[hybrid DFT (HSE06)] TiS (space group P-6m2): density of states within about 0.4 eV of the Fermi energy = 0.129 states/eV per atom
[r2SCAN+D3(BJ)] PdV2Te6 (space group C2/m): density of states within about 0.2 eV of the Fermi energy = 0.616 states/eV per atom, DOS spin polarization near EF = 55.56 %, largest on-site spin moment = 1.835 μB
[DFT (PBEsol)] Ga2AlPSb2 (space group I-4m2), neutral Ga antisite on the Sb site (Ga_Sb), 30 atoms per supercell (remark: doubtful): total spin moment per cell = 0.130 μB, largest on-site spin moment = 0.014 μB
[MS-B86bl] Ba3Al5 (space group P63/mmc), neutral Al vacancy defect (Vac_Al) (10-fold site), 32 atoms per supercell: density of states within about 0.4 eV of the Fermi energy = 0.458 states/eV per atom
[PBEsol+DMFT] Pt4Ni3Pd3Cu2 (space group I4/mmm): largest local d moment surviving at long times in the paramagnet = 0.467 μB, largest instantaneous d-shell moment m_inst = 1.058 μB, ratio of the quasiparticle effective mass to the band mass = 1.612
[MS0] TiNbCAs (space group P-3m1), (11-20) surface, 8.1 Å film: density of states within about 0.2 eV of the Fermi energy = 0.335 states/eV per atom
[PBE0] Cs2SeF4Cl2 (space group I4/m), O substitutional on Cl (O_Cl), substituted fraction x = 1/8: theoretical ε(lowest unoccupied) − ε(highest occupied) = 2.481 eV, total spin moment per cell = 1 μB, largest on-site spin moment = 0.312 μB
[DFT (PBEsol)] Cs2KI3, (11-20)-oriented film, approximately 10 Å thick, {110} in cubic notation, with rubidium replacing the outermost cesium: E_vac − E_VBM = 5.4 eV
[HSEsol] ZnB2C8N8, neutral C-on-N antisite (site 2 of 2) in a sheet, 19-atom cell (remark: doubtful): E_vac − E_VBM = 10.8 eV
[r2SCAN+rVV10] zinc metasilicate (space group Pnma): theoretical energy gap = 4.7 eV
[r2SCAN+SOC] Ag3AuCu2Ga4 (space group Amm2) (remark: doubtful: it includes the strain energy of another functional's geometry): enthalpy of mixing ΔH_mix from the I4mm end members Ag2CuGa2 and Au2CuGa2 = -6.672 meV per atom
[DFT (PBEsol)] Sn2Si3C2Ge3 (space group I-4m2), (100)-oriented surface, film thickness 5.6 Å: density of states within about 0.2 eV of the Fermi energy = 0.480 states/eV per atom
[optB86b-vdW] Cu4SnGeTe6 (space group Cm): density of states within about 0.4 eV of the Fermi energy = 0.240 states/eV per atom
[SevenNet-l3i5 (machine-learned potential)] TiMo3N4 (space group P3m1): formation energy per atom = -0.7 eV/atom
[r2SCAN+rVV10] laurionite-type HPbOI, (010)-oriented surface, film thickness 8.3 Å: CBM depth below vacuum = 2.2 eV
[hybrid DFT (HSE06)] KLiZnO2 (space group C2/m), (100)-oriented surface, film thickness 9.3 Å: theoretical energy gap = 2.8 eV